We ran RPBE on Sn on W's site next to a vacancy of W in W [Im-3m] (in the lowest form on its migration path) (remark: the same calculation in PBEsol missed its lab check) and found that its minimum principal component of the elastic dipole tensor (positive = expansive) is -8.2 eV, its intermediate principal elastic dipole component (sign convention: positive = expansive) is -0.7 eV and its P1 (elastic dipole principal values ordered P1 ≥ P2 ≥ P3, positive for dilatation of the crystal) is -0.7 eV. When a C atom (bonded to 3 H and Si; one of 3 alike) of intact adsorbed SiMe3(OMe) on bare Rh(111) (coverage 1.01 per nm²) is calculated with RPBE ΔSCF on r2SCAN+rVV10 geometries (remark: its lab check passed, but had no case like this), the Fermi-referenced C 1s XPS binding energy calibrated to a single measured peak is 283.80 eV. We ran B2GP-PLYP-D3(BJ)//ωB97X-D3(BJ) on the dissociative attachment process e + HfS2 → S + HfS⁻ in the gas phase (remark: not checked against measurements; spin-contaminated) and found that its thermochemical threshold Eth(0 K) is 3.58 eV. When an O vacancy near the interface of amorphous HfO2 on amorphous InGa3Zn2O8 (4.0 Å into the amorphous InGa3Zn2O8 from interface 2, at a site bonded to 1 Ga + 3 In, Fermi level at the VBM of amorphous InGa3Zn2O8, against O2 molecules) is calculated with DFT-HSE06 (remark: one site in one model; includes a wider rearrangement of the stack; not converged with the cell's size; not checked against measurements), the defect formation energy E_f for q = 0 is 2.58 eV. When cyclo[CCCH2CH2CH(O)CH] adsorbed on Ru(0001) is calculated with rev-vdW-DF2, the shortest O–Ru bond length between adsorbate and surface is 2.10 Å, the shortest C–Ru bond length between adsorbate and surface is 1.99 Å, the O-C bond length of the adsorbed species is 1.46 Å and the maximum C-C bond length within the adsorbate is 1.57 Å. We ran detailed balance with unit sticking on rev-vdW-DF2 on SiI3N(CH3)2 adsorbed on Si-terminated C54-TiSi2(111) (remark: this method missed its lab check on binding energies) and found that its log10 of the rate constant for desorption in s⁻¹ at 200 °C is 9.5, its log10 of the rate constant for desorption in s⁻¹ at 300 °C is 11.0 and its log10 of the rate constant for desorption in s⁻¹ at 400 °C is 12.0. We ran RPBE//rev-vdW-DF2 on the elementary step MoI2* + * → MoI* + I* on Mo(111) (remark: this method puts whole depositions too far uphill) and found that its ΔrE for separately adsorbed species is -0.06 eV. When an In atom (bonded to 6 O; 3.56 Å from the defect) at an O vacancy (charge +2; the missing O was bonded to 3 In and 1 Zn; nearest metals Zn at 2.1 Å, In at 2.2 Å, In at 2.3 Å, In at 2.3 Å and Ga at 3.4 Å) in amorphous phase of In-Ga-Zn-O with 10:1:1 cation stoichiometry is calculated with HSE06 on r2SCAN geometries (remark: such values missed their lab check, which had only other elements; a learned potential made the glass), the ¹¹⁵In NMR quadrupolar coupling parameter C_Q is 139 MHz. When N in an interstitial position complexed with Sn substituting for Hf in monoclinic HfO2 [P21/c, No. 14] (charge -1, at a 3-fold site of O, C1 symmetry, local vibrational mode: the only one, mainly a stretch of O-N) is calculated with HSE06 at r2SCAN's lattice (remark: its lab check passed, but had no case like this), the ω_harm is 1030 cm-1. When Sc-doped wurtzite GaN with Sc on 20.8% of cation sites (0 GPa, Ga38Sc10N48 quasirandom supercell, single configuration) is calculated with r2SCAN+rVV10, the Bader charge of Ga (average) is 1.65 e, the Bader charge of Sc (average) is 1.90 e and the Bader charge of N (average) is -1.70 e. We ran HSE06 ΔSCF on r2SCAN geometries on an O atom (neighbours Ga at 1.84 Å (which has 4 O), Zn at 1.99 Å (4 O), Zn at 2.05 Å (4 O), Zn at 2.10 Å (4 O)) in a-InGaZnO4 cooled at a rate of 3 × 10¹² K/s (quenched, defect-free, sample ID 3) (remark: not checked against measurements; a learned potential made the glass) and found that its O 1s core-level binding energy shift relative to the O average in the defect-free film is 0.34 eV. We ran ωB97X-D3(BJ) on gaseous iPr⁻ (singlet, anion of: isopropyl radical) (remark: more diffuse functions might bind the anion more; the ion is at best metastable) and found that its zero-point vibrational energy (ZPVE) is 2.359 eV. We ran r2SCAN+rVV10 on the reaction Hf(NEtMe)4 → Hf(NEtMe)3* + NEtMe* (dissociative adsorption) on bare β-phase Si3N4 (0001) surface (surface supercell of 1.50 nm²) and found that its d(Hf–N) at the TS (bond formed) is 2.17 Å, its d(N–Si) at the TS (bond formed) is 1.78 Å, its transition-state interatomic distance of the Hf–N bond broken in the reaction is 3.17 Å and its lower bound on ν‡ (imaginary mode, absolute value) is 62 cm-1. We ran HSE06 ΔSCF on an O atom (bonded to 3 Al at 1.75 to 1.81 Å; 1.8 Å into the amorphous Al2O3 from the interface) in a stack of amorphous Al2O3/amorphous SiO2 heterostructure (remark: atoms' shifts narrowly missed their lab check; one small model of the interface) and found that its EB − ⟨EB⟩ for O 1s (average taken inside the amorphous Al2O3) is 0.51 eV. When Al(CH3CH(CH2)CH3)3 adsorbed on Al-terminated θ-CuAl2(001) precovered with 1.6 CH3CH(CH2)CH3 per nm² (A = 1.83 nm²) is calculated with rev-vdW-DF2 (remark: the layer rearranges into a lower form than its reference; an adsorbed state may be short-lived; it may split as it lands), the adsorbate net charge from Bader charge analysis is -0.37 e, the adsorption-induced work function shift Δφ is -0.15 eV and the largest harmonic frequency of the adsorbed species is 3011 cm-1. When gaseous MoOClF3 is calculated with ωB97X-D3(BJ), the μ is 0.51 D.